DFT results

amorphous indium gallium zinc oxide with an atomic ratio of In:Ga:Zn = 3:1:2, O atom (bonded to 2 In and 2 Ga; to 2 In and 1 Ga without the defect; 2.67 Å from the defect) at interstitial H (charge -1; as a hydroxyl; nearest metals Ga at 2.4 Å, In at 2.6 Å, Zn at 2.7 Å, In at 2.7 Å and In at 2.9 Å) by LAK on r²SCAN geometries (remark: such values missed their lab check; a learned potential made the glass; metals trap two of the electrons, and in HSE06 such forms are almost never as stable as charge +1; includes a lasting rearrangement of the glass; the sign means little, as η is near 1) → quadrupole coupling C_Q of ¹⁷O 2.96 MHz
amorphous InGaZnO4, O atom (bonded to 1 In, 2 Ga and 1 Zn; 3.14 Å from the defect) at interstitial H (charge -1; as a hydroxyl; nearest metals Zn at 2.4 Å, Ga at 2.7 Å, In at 2.8 Å, In at 2.9 Å and Zn at 3.3 Å) by HSE06 on r²SCAN geometries (remark: such values missed their lab check; a learned potential made the glass; metals trap two of the electrons, and in HSE06 such forms are almost never as stable as charge +1; includes a lasting rearrangement of the glass) → quadrupole coupling C_Q of ¹⁷O -2.60 MHz
glassy Ga2O3, O atom (bonded to 3 Ga; to 2 Ga without the defect; 3.66 Å from the defect) at interstitial H (charge -1; as a hydroxyl; nearest metals Ga at 2.6 Å, Ga at 2.6 Å, Ga at 2.8 Å, Ga at 2.9 Å and Ga at 3.1 Å) by LAK on r²SCAN geometries (remark: such values missed their lab check; a learned potential made the glass; metals trap two of the electrons, and in HSE06 such forms are almost never as stable as charge +1; includes a lasting rearrangement of the glass) → quadrupole coupling C_Q of ¹⁷O 4.51 MHz
amorphous indium gallium zinc oxide with an atomic ratio of In:Ga:Zn = 2:1:3, O atom (bonded to 2 In and 1 Zn; to 2 In and 2 Zn without the defect; 3.67 Å from the defect) at interstitial H (charge -1; as H on metal; nearest metals Zn at 1.6 Å, Zn at 1.7 Å, In at 2.9 Å, In at 3.1 Å and Zn at 3.3 Å) by r2SCAN (remark: such values missed their lab check; a learned potential made the glass; usually not the lowest form at this charge) → quadrupole coupling C_Q of ¹⁷O -3.27 MHz, field-gradient asymmetry η 0.76
amorphous indium gallium zinc oxide with an atomic ratio of In:Ga:Zn = 1:1:4, O atom (bonded to 1 In, 1 Ga and 2 Zn; 3.67 Å from the defect) at an O vacancy (charge +2; the missing O was bonded to 1 Ga and 3 Zn; nearest metals Zn at 2.2 Å, Zn at 2.4 Å, Ga at 2.4 Å, Zn at 2.6 Å and Ga at 3.1 Å) by LAK on r²SCAN geometries (remark: such values missed their lab check; a learned potential made the glass) → quadrupole coupling C_Q of ¹⁷O -3.95 MHz
non-crystalline In-Zn oxide of metal composition In:Zn = 1:3, O atom (bonded to 1 In and 3 Zn at 1.88 to 2.28 Å), defect-free, melt-quenched sample 3 by HSE06 on r²SCAN geometries (remark: such values missed their lab check; a learned potential made the glass) → quadrupole coupling C_Q of ¹⁷O 3.08 MHz
non-crystalline In-Ga oxide of metal composition In:Ga = 1:5, O atom (bonded to 2 In and 2 Ga; 2.96 Å from the defect) at an O vacancy (charge 0; the missing O was bonded to 2 In and 2 Ga; nearest metals In at 2.0 Å, In at 2.0 Å, Ga at 2.1 Å, Ga at 2.5 Å and Ga at 3.1 Å) by HSE06 on r²SCAN geometries (remark: such values missed their lab check; a learned potential made the glass) → quadrupole coupling C_Q of ¹⁷O 3.86 MHz
non-crystalline In-Zn oxide of metal composition In:Zn = 1:1, O atom (bonded to 4 In; to 3 In without the defect; 3.24 Å from the defect) at interstitial H (charge -1; as H on metal; nearest metals Zn at 1.6 Å, In at 1.9 Å, Zn at 2.4 Å, Zn at 2.7 Å and In at 2.8 Å) by LAK on r²SCAN geometries (remark: such values missed their lab check; a learned potential made the glass; usually not the lowest form at this charge) → quadrupole coupling C_Q of ¹⁷O 3.50 MHz
non-crystalline In-Ga oxide of metal composition In:Ga = 1:1, O atom (neighbours Ga at 1.88 Å (which has 4 O), In at 2.06 Å (5 O), Ga at 2.17 Å (4 O); 2.84 Å from the defect) at an O vacancy holding one H (charge +1; as H on metal; the missing O was bonded to 1 In and 2 Ga; nearest metals Ga at 1.8 Å, Ga at 2.2 Å, In at 2.5 Å, Ga at 2.8 Å and In at 3.6 Å) by LAK on r²SCAN geometries (remark: such values missed their lab check; a learned potential made the glass) → quadrupole coupling C_Q of ¹⁷O 5.02 MHz, field-gradient asymmetry η 0.67
non-crystalline Ga-Zn oxide of metal composition Ga:Zn = 1:1, O atom (bonded to 1 Ga and 3 Zn; 3.55 Å from the defect) at interstitial H (charge -1; as H on metal; nearest metals Zn at 1.7 Å, Zn at 1.9 Å, Zn at 2.3 Å, Zn at 2.8 Å and Zn at 3.0 Å) by HSE06 on r²SCAN geometries (remark: such values missed their lab check; a learned potential made the glass; usually not the lowest form at this charge; includes a lasting rearrangement of the glass) → quadrupole coupling C_Q of ¹⁷O -3.34 MHz
amorphous In-Ga-Zn oxide (In:Ga:Zn = 4:2:3), O atom (bonded to 3 In and 1 Zn at 1.87 to 2.27 Å), defect-free, quenched sample 1 by r2SCAN (remark: such values missed their lab check; a learned potential made the glass) → quadrupole coupling C_Q of ¹⁷O 1.33 MHz, field-gradient asymmetry η 0.14
amorphous In-Ga oxide (In:Ga = 3:1), O atom (bonded to 3 In and 1 Ga; 2.70 Å from the defect) at interstitial H (charge -1; as H on metal; nearest metals In at 1.9 Å, In at 2.0 Å, Ga at 3.0 Å, In at 3.1 Å and In at 3.4 Å) by HSE06 on r²SCAN geometries (remark: such values missed their lab check; a learned potential made the glass; usually not the lowest form at this charge; includes a lasting rearrangement of the glass) → quadrupole coupling C_Q of ¹⁷O -2.47 MHz
glassy In2O3, O atom (neighbours In at 2.04 Å (which has 5 O), In at 2.07 Å (5 O), In at 2.16 Å (5 O); 2.89 Å from the defect) at an O vacancy (charge 0; the missing O was bonded to 4 In; nearest metals In at 1.6 Å, In at 2.1 Å, In at 2.1 Å and In at 2.7 Å) by r2SCAN (remark: such values missed their lab check; a learned potential made the glass; it may ionize in a larger cell) → quadrupole coupling C_Q of ¹⁷O 4.22 MHz, field-gradient asymmetry η 0.17
non-crystalline Ga-Zn oxide of metal composition Ga:Zn = 5:1, O atom (bonded to 3 Ga; 3.95 Å from the defect) at an O vacancy (charge 0; the missing O was bonded to 2 Ga and 2 Zn; nearest metals Zn at 1.6 Å, Ga at 1.6 Å, Zn at 2.2 Å, Ga at 2.3 Å and Ga at 3.2 Å) by HSE06 on r²SCAN geometries (remark: such values missed their lab check; a learned potential made the glass; the sign means little, as η is near 1) → quadrupole coupling C_Q of ¹⁷O 4.24 MHz
amorphous indium gallium zinc oxide with an atomic ratio of In:Ga:Zn = 3:1:1, O atom (bonded to 3 In; 2.94 Å from the defect) at an O vacancy (charge +2; the missing O was bonded to 3 In; nearest metals In at 2.2 Å, In at 2.2 Å, In at 2.7 Å, In at 3.4 Å and In at 3.6 Å) by LAK on r²SCAN geometries (remark: such values missed their lab check; a learned potential made the glass; includes a lasting rearrangement of the glass) → quadrupole coupling C_Q of ¹⁷O 3.27 MHz
amorphous In-Ga-Zn oxide (In:Ga:Zn = 5:1:3), O atom (bonded to 3 In and 1 Zn; 3.32 Å from the defect) at an O vacancy holding one H (charge -1; as H on metal; the missing O was bonded to 2 In, 1 Ga and 1 Zn; nearest metals In at 1.8 Å, In at 1.9 Å, In at 2.7 Å, In at 3.3 Å and Ga at 3.6 Å) by r2SCAN (remark: such values missed their lab check; a learned potential made the glass; it may ionize in a larger cell; metals trap two of the electrons, and in HSE06 such forms are almost never as stable as charge +1) → quadrupole coupling C_Q of ¹⁷O -1.91 MHz, field-gradient asymmetry η 0.13
amorphous indium gallium zinc oxide with an atomic ratio of In:Ga:Zn = 2:2:1, O atom (bonded to 1 In, 1 Ga and 2 Zn at 1.91 to 2.14 Å), defect-free, melt-quenched sample 1 by HSE06 on r²SCAN geometries (remark: such values missed their lab check; a learned potential made the glass) → quadrupole coupling C_Q of ¹⁷O 2.13 MHz
amorphous indium gallium zinc oxide with an atomic ratio of In:Ga:Zn = 1:4:1, O atom (bonded to 4 Ga; to 3 Ga without the defect; 2.64 Å from the defect) at an O vacancy holding one H (charge -1; as H on metal; the missing O was bonded to 3 Ga; nearest metals Ga at 1.5 Å, Ga at 1.6 Å, Ga at 2.1 Å, Ga at 2.7 Å and Ga at 3.4 Å) by LAK on r²SCAN geometries (remark: such values missed their lab check; a learned potential made the glass; metals trap two of the electrons, and in HSE06 such forms are almost never as stable as charge +1) → quadrupole coupling C_Q of ¹⁷O 2.30 MHz
amorphous indium gallium zinc oxide with an atomic ratio of In:Ga:Zn = 4:1:1, O atom (bonded to 3 In and 1 Ga; 2.94 Å from the defect) at an O vacancy (charge 0; the missing O was bonded to 3 In and 1 Zn; nearest metals In at 1.7 Å, In at 2.1 Å, Zn at 2.3 Å, In at 2.4 Å and Zn at 3.3 Å) by LAK on r²SCAN geometries (remark: such values missed their lab check; a learned potential made the glass; it may ionize in a larger cell) → quadrupole coupling C_Q of ¹⁷O -2.76 MHz
amorphous indium gallium zinc oxide with an atomic ratio of In:Ga:Zn = 1:3:2, O atom (bonded to 1 Ga and 2 Zn; 3.01 Å from the defect) at an O vacancy holding one H (charge -1; as H on metal; the missing O was bonded to 2 In and 1 Ga; nearest metals Ga at 1.8 Å, In at 1.8 Å, In at 2.0 Å, Ga at 3.2 Å and Ga at 3.2 Å) by r2SCAN (remark: such values missed their lab check; a learned potential made the glass; it may ionize in a larger cell; metals trap two of the electrons, and in HSE06 such forms are almost never as stable as charge +1) → quadrupole coupling C_Q of ¹⁷O 4.52 MHz, field-gradient asymmetry η 0.21
amorphous indium gallium zinc oxide with an atomic ratio of In:Ga:Zn = 2:3:1, O atom (bonded to 3 Ga; 3.35 Å from the defect) at an O vacancy holding two H (charge 0; as two H on metals; the missing O was bonded to 2 In, 1 Ga and 1 Zn; nearest metals In at 1.8 Å, Ga at 2.1 Å, Zn at 2.4 Å, In at 2.4 Å and In at 3.4 Å) by LAK on r²SCAN geometries (remark: such values missed their lab check; a learned potential made the glass) → quadrupole coupling C_Q of ¹⁷O 5.18 MHz
amorphous indium gallium zinc oxide with an atomic ratio of In:Ga:Zn = 2:1:1, O atom (bonded to 2 In, 1 Ga and 1 Zn; 3.27 Å from the defect) at an O vacancy (charge 0; the missing O was bonded to 2 In, 1 Ga and 1 Zn; nearest metals Zn at 1.4 Å, In at 2.3 Å, In at 2.4 Å, Ga at 2.4 Å and Zn at 3.5 Å) by r2SCAN (remark: such values missed their lab check; a learned potential made the glass; it may ionize in a larger cell) → quadrupole coupling C_Q of ¹⁷O 4.30 MHz, field-gradient asymmetry η 0.49
amorphous In-Ga-Zn oxide (In:Ga:Zn = 3:2:1), O atom (bonded to 2 In and 1 Ga at 1.83 to 2.17 Å), defect-free, quenched sample 1 by r²SCAN with semicore states (remark: such values missed their lab check; a learned potential made the glass) → quadrupole coupling C_Q of ¹⁷O 4.99 MHz
amorphous indium gallium zinc oxide with an atomic ratio of In:Ga:Zn = 1:1:2, O atom (bonded to 2 In and 1 Ga; 3.98 Å from the defect) at an O vacancy holding two H (charge +2; as one H on metal and a hydroxyl; the missing O was bonded to 1 In and 3 Zn; nearest metals Zn at 2.0 Å, Zn at 2.0 Å, In at 2.1 Å, Zn at 2.4 Å and Zn at 3.6 Å) by r2SCAN (remark: such values missed their lab check; a learned potential made the glass) → quadrupole coupling C_Q of ¹⁷O 4.90 MHz, field-gradient asymmetry η 0.80